Simulation summary

* intermetallic PtRh3CuAl3 [P4mm, tetragonal]: GGA-PBE density 9.877 g/cm³, mean distance to the nearest neighbour 2.577 Å, lattice constant a 3.014 Å, lattice constant c 12.00 Å, mean distance from the Rh site to its 14 nearest neighbours 2.775 Å
* HGaO2 [Pa-3, cubic]: GGA-PBE density 5.490 g/cm³, mean distance to the nearest neighbour 1.412 Å, lattice constant a 4.990 Å, shortest distance from Ga to another atom 2.052 Å [measured: HGaO2 (orthorhombic, Pnma): density 5.2 g/cm³]